Computed values

At the PET-OMat-S (machine-learned potential) level, Ni12CdAl3 (space group P4/mmm) shows a bulk modulus of 173 GPa.
At the HSE06@PBE level, K2PtC2 (space group P-3m1, #164) (+1% uniaxial strain along [11-20]) shows a calculated band gap of 1.7 eV.
According to DFT-PBE, a sheet of CdCl2 (remark: without LO-TO splitting) has a top optical phonon of 224 cm⁻¹.
At the DFT-PBE level, Te (space group Pm-3m, #221) (-2.4% biaxial strain in the (001) plane) shows a density of 6.677 g/cm³, a mean distance to the nearest neighbour of 3.122 Å, a shortest distance from Te to its first shell of neighbours of 3.122 Å, a longest distance from Te to its first shell of neighbours of 3.255 Å and a strain normal to the (001) plane of 1.752 %. Experimentally, unstrained Te (trigonal, P3121) has a density of 6.2 g/cm³ (298 K).